cubic Al in Fm3̄m, cubic, cleavage along a (111) plane doped with Ni at Al sites, 1 Ni per 4 primitive in-plane unit cells (planar density 3.63 × 10¹⁴ cm⁻²), electrically neutral cell, fracture plane between layers initially 2.30 Å apart | PBEsol on rescaled r²SCAN geometries (remark: not checked against measurements) | change in work of separation per Ni solute atom vs. the undoped crystal, without surface relaxation: 0.50 eV | peak cohesive stress in unrelaxed cleavage, approximated by the stress at r2SCAN's peak-stress opening: 14.7 GPa | peak traction change Δσ_max/σ_max,0 relative to the pure crystal (estimated at the r²SCAN peak opening): 20.9 %